Simulation summary

monoclinic zirconium(IV) oxide [P21/c], Sr-on-Zr substitution complexed with a C-on-O substitution, defect charge +1, S = 1/2, O position (3 × Zr, d_avg = 2.09 Å), ~C1 point symmetry by DD-PBE0 on HSE06 geometries (remark: this charge is never the stable one) => total net spin on carbon atoms 0.55 electrons, total net spin on oxygen atoms 0.29 electrons, total net spin on strontium atoms 0.01 electrons, total net spin on zirconium atoms 0.14 electrons
C (carbon) [Fd-3m], Ge-vacancy complex, +1 charge state, S = 1/2, approximate C2h symmetry by r²SCAN on HSE06 geometries => total net spin on carbon atoms 1.01 electrons, total net spin on germanium atoms -0.01 electrons
HfO2 [Pca21], C on O's site next to C on O's site, charge -1, spin 1/2, on the O site with 4 Hf at a mean 2.18 Å and the O site with 4 Hf at a mean 2.18 Å, about C1 symmetry by hybrid DFT (HSE06) (remark: the electron may be partly the host's own) => total net spin on carbon atoms 0.62 electrons, total net spin on hafnium atoms 0.26 electrons, total net spin on oxygen atoms 0.13 electrons
4H-SiC [P63mc], Cl on C's site next to N on C's site, 4H polytype, charge -1, spin 1/2, on the hexagonal site of C and the hexagonal site of C, about C1 symmetry by hybrid DFT (HSE06) => total net spin on carbon atoms 0.30 electrons, total net spin on chlorine atoms 0.02 electrons, total net spin on nitrogen atoms 0.00 electrons, total net spin on silicon atoms 0.68 electrons
diamond-cubic germanium, substitutional S impurity complexed with a substitutional C impurity, experimental lattice constants, +1 charge state, S = 1/2, approximate C_3v symmetry by r²SCAN on HSE06 geometries => total net spin on carbon atoms 0.66 electrons, total net spin on germanium atoms 0.32 electrons, total net spin on sulfur atoms 0.02 electrons
β-Ga2O3 [C2/m], C on O's site next to interstitial Li, charge 0, spin 1/2, on the O site with 4 Ga at a mean 2.01 Å, about C1 symmetry by DD-PBE0 on HSE06 geometries (remark: this charge is never the stable one) => total net spin on carbon atoms 0.68 electrons, total net spin on gallium atoms 0.11 electrons, total net spin on lithium atoms 0.00 electrons, total net spin on oxygen atoms 0.21 electrons
zinc blende indium monophosphide, P-on-In antisite complexed with a C-on-P substitution, net charge 0, electron spin 1/2, roughly Cs local symmetry by hybrid DFT (HSE06) => total net spin on carbon atoms 0.05 electrons, total net spin on indium atoms 0.19 electrons, total net spin on phosphorus atoms 0.75 electrons
α-quartz silicon(IV) oxide [P3221], K interstitial complexed with a C-on-Si substitution, defect charge 0, electron spin 1/2, point symmetry ~C1 by r²SCAN on HSE06 geometries => total net spin on carbon atoms 0.67 electrons, total net spin on potassium atoms 0.00 electrons, total net spin on oxygen atoms 0.30 electrons, total net spin on silicon atoms 0.03 electrons